Calculated properties

According to HSE06, Ru on Ga's site in zinc-blende GaSb (F-43m) (with the pure elements as reservoirs) (remark: an unsure finite-size correction; not converged with the cell's size; a hybrid suits this metal reservoir poorly; not checked against measurements) has an E_f(q = -1, EF = E_VBM) of 2.65 eV. According to r²SCAN, B at the Mo(110)/α-quartz SiO₂(0001) coincidence interface with O-terminated SiO₂ (interfacial solute density of one atom per 1.19 nm², 17:6 surface cells in coincidence at 4.7°, SiO₂ side strained by -0.9% and -4.3%) (remark: this method missed its lab check; an idealized interface, with no sites tried inside the SiO2; the partner has distorted; the conductor would break within itself first; the fracture surfaces are metastable; the bare oxygen-rich face may have a lower form) has a Rice-Wang strengthening energy per solute atom (positive = strengthening, negative = embrittling), solute remaining on the Mo surface of -0.78 eV and a ΔW_sep per unit area, solute staying with the Mo slab on separation of -0.10 J/m². At the r²SCAN level, a Ga atom (neighbours O at 1.91, 1.93, 1.93, 1.96 and 1.97 Å; nearest metal Zn at 2.77 Å; 3.17 Å from the defect) at interstitial H (charge +1; as a hydroxyl; nearest metals Zn at 2.5 Å, Zn at 2.5 Å, Zn at 2.7 Å, Zn at 2.9 Å and Zn at 3.2 Å) in amorphous gallium-zinc oxide (1:2 Ga:Zn) (remark: not checked against measurements; a learned potential made the glass; includes a lasting rearrangement of the glass; without the cell's charged background, about 0.2 eV higher per unit of positive charge; with the core hole its sign may differ) shows an initial-state Ga 1s core-level shift (CLS) from the mean Ga binding energy in the defect-free film of -0.14 eV and a change in the atom's initial-state Ga 1s binding energy on introducing the defect of -0.28 eV. According to PBEsol, randomly distributed substitutional Al on Cu sites in tetragonal CuAl₂ (#140) (c = 2.9/100 per lattice site, or 9% relative to Cu sites only) has a Fermi-level DOS per atom of 0.32 states/(eV atom). At the transition-state theory with Eckart tunneling on r²SCAN-D4//ωB97X-D3(BJ) level, the reaction of TiCl₄ with N₂H₄ to form Ti(NH₂NH)Cl₃ and HCl in the gas phase (remark: the same calculation in ωB97M-V missed its lab check on rates) shows a log10 rate constant (cm3 molecule-1 s-1, 100 °C, high-P limit) of -14.2, a log10 rate constant (cm3 molecule-1 s-1, 200 °C, high-P limit) of -14.2, a log10 rate constant (cm3 molecule-1 s-1, 300 °C, high-P limit) of -14.2 and a log10 rate constant (cm3 molecule-1 s-1, 400 °C, high-P limit) of -14.1. At the ωB97M-V//ωB97X-D3(BJ) level, the dissociation of gaseous GaH(OH)₂⁺ into Ga(OH)₂ and H⁺ (remark: not checked against measurements) shows a ΔE of dissociation at 0 K of 6.28 eV. At the r²SCAN level, a Ga atom (neighbours O at 1.86, 1.89, 1.95, 1.95 and 1.99 Å; nearest metal Ga at 2.81 Å; 4.81 Å from the defect) at an O vacancy (charge +1; the missing O was bonded to 2 Ga and 1 Zn; nearest metals Zn at 1.9 Å, Ga at 2.1 Å, Ga at 2.3 Å, Ga at 3.5 Å and Zn at 3.8 Å) in amorphous gallium-zinc oxide (2:1 Ga:Zn) (remark: a learned potential made the glass; this form is never the stable one in HSE06) shows a s-channel spin population in the atom's projector augmented-wave sphere of 0.002 electrons, an on-site p spin magnetisation within the PAW radius of 0.003 electrons and a d-projected spin population within the atomic PAW sphere of 0.001 electrons. According to LAK on r²SCAN geometries, an O atom (bonded to 3 In and 1 Zn; 2.51 Å from the defect) at interstitial H (charge +1; as a hydroxyl; nearest metals In at 2.3 Å, In at 2.6 Å, Zn at 2.6 Å, In at 2.6 Å and In at 2.8 Å) in amorphous indium gallium zinc oxide with an atomic ratio of In:Ga:Zn = 4:1:1 (remark: such values missed their lab check; a learned potential made the glass) has a C_Q(¹⁷O) of 2.18 MHz. According to r²SCAN + Boltzmann transport with a constant relaxation time, alpha-TiCr₂ (r2SCAN-optimized geometry) (remark: this method missed its lab check on Hall coefficients for a constant mean free path; the mean Hall coefficient's sign depends on the scattering that is assumed) has an ordinary low-field Hall coefficient RH at 295 K (negative for electrons) of 0.669 ×10⁻¹⁰ m³/C. At the LAK on r²SCAN geometries level, a Zn atom (bonded to 4 O; 2.50 Å from the defect) at interstitial H (charge +1; as a hydroxyl; nearest metals Zn at 2.4 Å, Zn at 2.5 Å, Zn at 2.6 Å, In at 2.7 Å and Zn at 2.9 Å) in InGaZnO₄ in the amorphous phase (remark: such values missed their lab check; a learned potential made the glass; includes a lasting rearrangement of the glass) shows an electric quadrupole interaction constant C_Q(⁶⁷Zn) of -19.0 MHz. According to rev-vdW-DF2 on r²SCAN+rVV10 geometries, one H2O molecule in La₂O₃ glass (lowest-energy site in one cell, centered 2.64 Å from the nearest atom of the pristine glass, shortest contact H–O 1.54 Å) (remark: not checked against measurements; a learned potential made the glass; for the intact gas, which may also react with the glass; a structure isn't fully relaxed) has a binding energy of the dissolved species in the host (free gas as zero, negative if bound) of -1.34 eV. According to binary-encounter-Bethe (BEB) theory on Hartree-Fock orbitals with an ωB97M-V threshold, gaseous InCpMe (name: (cyclopentadienyl)(methyl)indium) (remark: not checked against measurements) has a total electron-impact ionization cross section at the peak of 18.6 Å² and an energy of the electron-impact ionisation cross-section maximum of 71 eV. According to ωB97M-V//ωB97X-D3(BJ), the gas-phase dissociation Mo(CO)5(CNMe) → Mo(CO)4(CNMe) + CO (CNMe: methyl isocyanide) (remark: not checked against measurements) has a ΔE_diss(0 K) of 1.57 eV. At the RPBE//rev-vdW-DF2 level, the formation of Mo(CO)* and NH₃* from Mo(NH₃)(CO)* on the Mo/N-terminated (001) facet of β-phase Mo₂N shows a forward barrier Ea,fwd, referenced to the adsorbed reactant of 1.22 eV. According to B2GP-PLYP-D3(BJ)//ωB97X-D3(BJ), the gas-phase dissociative electron attachment e⁻ + C2F4 → C2F3⁻ + F (parent molecule: tetrafluoroethylene) (remark: not checked against measurements) has a thermodynamic threshold energy at 0 K of 3.05 eV. According to HSE06 on r²SCAN+rVV10 geometries, wurtzite-structure AlN containing 4.17 at.% magnesium and 4.17 at.% hafnium relative to total cations (no applied stress, one quasirandom Al₄₄Mg₂Hf₂N₄₈ supercell, lowest-energy route found for polarity inversion of 48 f.u., path unconstrained) has a calculated band gap Eg (at the transition state) of 4.75 eV.